rev-vdW-DF2 gives HCOOH adsorbed on the Mo(321) surface with 2.4 preadsorbed Cp ligands per nm² (slab area 1.67 × 10⁻¹⁴ cm² per cell) (remark: the layer has a lower arrangement that the search missed) a minimum adsorbate–surface O–Mo distance of 2.19 Å, a minimum adsorbate–surface C–Mo distance of 2.35 Å, a maximum O-C bond length within the adsorbate of 1.49 Å, an intra-adsorbate C–H bond length of 1.12 Å and an intra-adsorbate O–H bond length of 1.00 Å.